Calculated properties

perovskite CaTiO3 with 1 In for Ti and 1 Ta for Ti in 8 formula units, lowest arrangement found, stress-free, space group P1, pseudocubic axes a ≤ b ≤ c by DFT (LDA) (remark: the same calculation in r2SCAN+rVV10 missed its lab check; the cell is polar, so this may be a frozen ferroelectric's response) -> frequency of the a-polarised soft phonon 87 cm⁻¹, frequency of the soft mode polarized along b 63 cm⁻¹, frequency of the soft mode polarized along c 110 cm⁻¹, soft-mode fraction of the ionic dielectric tensor component ε_ion,aa 0.25, fractional soft-mode contribution to ε_ion along b 0.21, ratio of the soft-mode dielectric strength to the ionic permittivity along c 0.15
anatase TiO2/SnO2 (001) superlattice, I41/amd phase, stress-free 2/1 cation-layer sequence, a ≤ b along the ideal anatase cell axes by DFT (LDA) (remark: the same calculation in r2SCAN+rVV10 missed its lab check) -> frequency of the a-polarised soft phonon 130 cm⁻¹, frequency of the soft mode polarized along b 130 cm⁻¹, frequency of the soft mode polarized along c 406 cm⁻¹, soft-mode fraction of the ionic dielectric tensor component ε_ion,aa 0.42, fractional soft-mode contribution to ε_ion along b 0.42, ratio of the soft-mode dielectric strength to the ionic permittivity along c 0.79
erbium- and tantalum-doped TiO2 anatase (1 Er and 1 Ta in place of titanium in 16 formula units), most stable of the configurations tested, unstressed, P1 space group, axes in the ideal anatase setting with a ≤ b by DFT (LDA) (remark: the same calculation in r2SCAN+rVV10 missed its lab check; the cell is polar, so this may be a frozen ferroelectric's response) -> frequency of the a-polarised soft phonon 108 cm⁻¹, frequency of the soft mode polarized along b 235 cm⁻¹, frequency of the soft mode polarized along c 307 cm⁻¹, soft-mode fraction of the ionic dielectric tensor component ε_ion,aa 0.11, fractional soft-mode contribution to ε_ion along b 0.53, ratio of the soft-mode dielectric strength to the ionic permittivity along c 0.15
magnesium- and tungsten-doped TiO2 anatase (1 Mg and 1 W in place of titanium in 16 formula units), lowest-energy config. found, stress = 0, s.g. Pmm2, ideal-anatase axes a ≤ b by DFT (LDA) (remark: the same calculation in r2SCAN+rVV10 missed its lab check) -> frequency of the a-polarised soft phonon 185 cm⁻¹, frequency of the soft mode polarized along b 228 cm⁻¹, frequency of the soft mode polarized along c 334 cm⁻¹, soft-mode fraction of the ionic dielectric tensor component ε_ion,aa 0.13, fractional soft-mode contribution to ε_ion along b 0.12, ratio of the soft-mode dielectric strength to the ionic permittivity along c 0.66
perovskite SrZrO3 supercell of 8 formula units with 1 Zr replaced by In and another 1 by Ta, lowest-energy configuration found, zero stress, space group P-1, pseudocubic axes with a ≤ b ≤ c by DFT-PBEsol (remark: the same calculation in r2SCAN+rVV10 missed its lab check) -> frequency of the a-polarised soft phonon 111 cm⁻¹, frequency of the soft mode polarized along b 95 cm⁻¹, frequency of the soft mode polarized along c 149 cm⁻¹, soft-mode fraction of the ionic dielectric tensor component ε_ion,aa 0.14, fractional soft-mode contribution to ε_ion along b 0.12, ratio of the soft-mode dielectric strength to the ionic permittivity along c 0.12
rutile cell of 16 TiO2 formula units in which 2 La and 1 W occupy Ti sites, minimum-energy configuration among those examined, no residual stress, sp. gr. P1, rutile parent-cell axes (a ≤ b) by r²SCAN+rVV10 (remark: this method missed its lab check; the rutile cell is partly reconstructed; the rutile cell can't hold a distortion that may lower it; the cell is polar, so this may be a frozen ferroelectric's response; undoped rutile TiO2 comes out much too soft) -> frequency of the a-polarised soft phonon 64 cm⁻¹, frequency of the soft mode polarized along b 221 cm⁻¹, frequency of the soft mode polarized along c 125 cm⁻¹, soft-mode fraction of the ionic dielectric tensor component ε_ion,aa 0.09, fractional soft-mode contribution to ε_ion along b 0.12, ratio of the soft-mode dielectric strength to the ionic permittivity along c 0.13
indium- and tantalum-doped TiO2 anatase (1 In and 1 Ta in place of titanium in 16 formula units), lowest-energy config. found, stress = 0, s.g. Pmm2, ideal-anatase axes a ≤ b by DFT (LDA) (remark: the same calculation in r2SCAN+rVV10 missed its lab check; functionals disagree on whether it's polar) -> frequency of the a-polarised soft phonon 40 cm⁻¹, frequency of the soft mode polarized along b 107 cm⁻¹, frequency of the soft mode polarized along c 316 cm⁻¹, soft-mode fraction of the ionic dielectric tensor component ε_ion,aa 0.41, fractional soft-mode contribution to ε_ion along b 0.14, ratio of the soft-mode dielectric strength to the ionic permittivity along c 0.23